DFT results

formula, functional, remark, result
PdGa(100) (P2_13)/ZrO2(100) (Pca2_1), r²SCAN+rVV10, this method failed a lab check: work of separation, work of separation 0.902 J/m²
Pbcn CaB2O4(101) on P-4m2 CdZnTe2(100) [zincblende (110)], r²SCAN+rVV10, -, work of separation 0.567 J/m²; smallest cross-interface atomic separation 2.28 Å; interface dipole -0.797 eV
"Au(100) (Fm-3m)/MgTe2(100) (Pa-3), coincidence cell 3", r²SCAN+rVV10, this method failed a lab check: work of separation, work of separation 0.982 J/m²
MgSiAs2(110) (I-42d)/CuGaSe2(110) (I-42d), r²SCAN+rVV10, -, work of separation 0.648 J/m²; smallest cross-interface atomic separation 2.24 Å; interface dipole -0.223 eV
BaSb2O6(10-11) (P-31m)/Al2O3(01-12) (R-3c), r²SCAN+rVV10, -, work of separation 1.64 J/m²; smallest cross-interface atomic separation 1.79 Å; interface dipole 0.00631 eV
CuInSe2(110) (I-42d)/SnO2(100) (P4_2/mnm), r²SCAN+rVV10, -, work of separation 0.507 J/m²; smallest cross-interface atomic separation 2.04 Å; interface dipole -1.10 eV
F-43m InSb(100) on Fm-3m GeTe(100), r²SCAN+rVV10, -, work of separation 0.475 J/m²; smallest cross-interface atomic separation 2.86 Å; interface dipole 0.0162 eV
ScAuSn(110) (F-43m)/HfO2(100) (P4_2/nmc), r²SCAN+rVV10, -, work of separation 1.61 J/m²; smallest cross-interface atomic separation 1.94 Å; interface dipole 1.20 eV